{"formula": "As₃Mg₂PSn₂", "sg": "C2, no. 5", "xc": "GGA-PBEsol", "conduction-band effective mass [m_e]": 0.07}
{"formula": "BaP₄Pd₂", "sg": "I4/mmm, no. 139", "xc": "r2SCAN-L", "electronic density of states near the Fermi level (within about 0.2 eV) [states/eV per atom]": 0.268}
{"formula": "Co₂Cu₃NiSn₆", "sg": "R3̄, no. 148", "case": "at 12 GPa", "xc": "HSE", "electronic density of states near the Fermi level (within about 0.4 eV) [states/eV per atom]": 0.358}
{"formula": "Ag₈F₆S", "sg": "R3̄, no. 148", "xc": "r2SCAN+D4", "atomic volume [Å³/atom]": 15.7}
{"formula": "AgBS₂", "sg": "C2/m, no. 12", "xc": "HSE", "remark": "without LO-TO splitting", "highest-frequency Γ mode without LO–TO splitting [cm^-1]": 939}
{"formula": "BiIn₂SbSe₄", "sg": "P2/m, no. 10", "xc": "r²SCAN", "frequency of the lowest Γ-point optical mode (negative values denote imaginary frequencies) [cm^-1]": -48.28}
{"formula": "RbMgCsF4", "sg": "I4mm", "case": "on the lattice of RbMgTlF4", "xc": "GGA-PBEsol", "frequency of the lowest Γ-point optical mode (negative values denote imaginary frequencies) [cm^-1]": 75.09, "one-third of the trace of the high-frequency dielectric tensor": 2.384, "polarization-averaged long-wavelength refractive index": 1.544, "double refraction (ne − no)": -0.009}
{"formula": "SnTi", "sg": "P6₃/mmc, no. 194", "xc": "PBEsol+DMFT", "largest screened d-shell local moment in the paramagnetic phase [μB]": 0.128, "maximum short-time (τ = 0) d-shell moment [μB]": 1.601, "quasiparticle mass enhancement": 1.190}
{"formula": "HfPRh", "sg": "P6̄2m, no. 189", "xc": "GGA-PBEsol", "elastic stiffness coefficient c33 [GPa]": 327.8, "elastic stiffness coefficient c44 [GPa]": 107.8, "polycrystalline Poisson's ratio ν (Hill average)": 0.308, "speed of sound (longitudinal, polycrystalline) [km s⁻¹]": 5.463, "transverse wave speed cT in a polycrystalline solid [km s⁻¹]": 2.878, "Debye temperature (elastic) [K]": 390.5}
{"formula": "Ba₂CuIr", "sg": "R3m, no. 160", "case": "at 2 GPa", "xc": "GGA-PBEsol", "frequency of the lowest Γ-point optical mode (negative values denote imaginary frequencies) [cm^-1]": 61.55}
{"formula": "As₂Ga₃InSb₂", "sg": "Pm, no. 6", "xc": "HSE", "conduction-band effective mass [m_e]": 0.04}
{"formula": "S₂V₃", "sg": "I4/mmm, no. 139", "case": "at 6 GPa", "xc": "r2SCAN+D3(BJ)", "electronic density of states near the Fermi level (within about 0.2 eV) [states/eV per atom]": 0.609}
{"formula": "Cu₂Hg₂MgSr", "sg": "P3̄m1, no. 164", "xc": "PET-OMAD-S (machine-learned potential)", "elastic stiffness coefficient c44 [GPa]": 19.00, "polycrystalline Poisson's ratio ν (Hill average)": 0.329, "speed of sound (longitudinal, polycrystalline) [km s⁻¹]": 3.179, "transverse wave speed cT in a polycrystalline solid [km s⁻¹]": 1.604, "Debye temperature (elastic) [K]": 194.3}
{"formula": "A15 iron", "case": "+2.4% biaxial strain in (001), no Poisson relaxation", "experiment": "unstrained Fe (γ (fcc)): ordered moment = 0.7 μB (for Fe, precipitates in fcc copper, 1.5-4.6 K, neutron diffraction)", "xc": "optB86b-vdW", "electronic density of states near the Fermi level (within about 0.2 eV) [states/eV per atom]": 1.147, "DOS spin polarization near EF [%]": -28.13, "maximum local spin moment [μB]": 2.477}
{"formula": "KLi4NBr2", "sg": "R-3m", "xc": "GGA-PBEsol", "remark": "without LO-TO splitting", "highest-frequency Γ mode without LO–TO splitting [cm^-1]": 675}
{"formula": "strontium thioaluminate", "sg": "I422, no. 97", "xc": "PBEsol+SOC", "formation energy [eV/atom]": -1.47}